Calculated properties

| Compound | Functional | log₁₀[D_app/(m² s⁻¹)] | Base-10 logarithm of the permeability coefficient in mol/(m s Pa^½) |
|---|---|---|---|
| H in Rh with 100 ppm Ir at 170 °C | PBE with harmonic transition-state theory and trapping | -11.82 | -14.70 |